According to PET-OMat-S (machine-learned potential), Ge9Si (space group R3m) has a VRH shear modulus G of 44.21 GPa, a Hill-averaged Young's modulus of 105.7 GPa, a polycrystalline Poisson's ratio ν (Hill average) of 0.195, a Vickers hardness predicted by an empirical model of 6.675 GPa, an aggregate compressional wave velocity V_P of 4.926 km s⁻¹ and a polycrystalline shear wave velocity of 3.031 km s⁻¹.

According to PET-MAD-S 1.6 (machine-learned potential), HfMo2N3 (space group C2/m) has a VRH shear modulus G of 167.8 GPa, a Hill-averaged Young's modulus of 418.2 GPa, a polycrystalline Poisson's ratio ν (Hill average) of 0.247, an aggregate compressional wave velocity V_P of 6.825 km s⁻¹, a polycrystalline shear wave velocity of 3.958 km s⁻¹ and a Debye temperature Θ_D from the average sound velocity of 594.2 K.

According to rigid-ion Morse (force field), TiSiO4 (space group F-43m) has a VRH shear modulus G of 34.41 GPa, a Hill-averaged Young's modulus of 93.36 GPa and a max. Γ phonon freq. (computed cell) of 1057 cm⁻¹.

At the EAM (force field) level, Ta (space group Im-3m) shows a VRH shear modulus G of 68.18 GPa, a Hill-averaged Young's modulus of 182.9 GPa, an elastic constant C11 of 261.0 GPa, an elastic constant C12 of 158.2 GPa and an elastic constant C44 of 82.34 GPa. Measurements on it find a shear modulus of 68.34 GPa (298 K, average of experimental values), a Young's modulus of 185.7 GPa (bcc, polycrystal, 298 K), a C11 of 267 GPa (bcc, single crystal, 298 K), a C12 of 161 GPa (bcc) and a C44 of 82.5 GPa (bcc, 298 K).

According to PET-OMAD-S (machine-learned potential), Sc3InGa2N6 (space group C2/c) has a VRH shear modulus G of 112.0 GPa, a Hill-averaged Young's modulus of 284.2 GPa, a max. Γ phonon freq. (computed cell) of 631.8 cm⁻¹, a relative energy E_rel (reference: C2 ordering) of -8.098 meV per atom, a polycrystalline Poisson's ratio ν (Hill average) of 0.269 and an aggregate compressional wave velocity V_P of 7.658 km s⁻¹.

At the rev-vdW-DF2 level, GeSSe (space group P3m1) shows a VRH shear modulus G of 16.50 GPa, a Hill-averaged Young's modulus of 43.01 GPa, an elastic constant C11 of 97.88 GPa, an elastic constant C12 of 44.17 GPa, an elastic constant C13 of 20.77 GPa and an elastic constant C33 of 30.33 GPa.

According to MACE-MPA-0 (machine-learned potential), TaZr4Ti3Si8 (space group Pm) has a VRH shear modulus G of 98.37 GPa and a Hill-averaged Young's modulus of 243.6 GPa.

At the PBEsol level, Ge7Si (space group P3m1) shows a VRH shear modulus G of 49.99 GPa, a Hill-averaged Young's modulus of 121.5 GPa, an elastic constant C11 of 143.6 GPa, an elastic constant C12 of 40.34 GPa, an elastic constant C13 of 27.92 GPa and an elastic constant C33 of 158.9 GPa.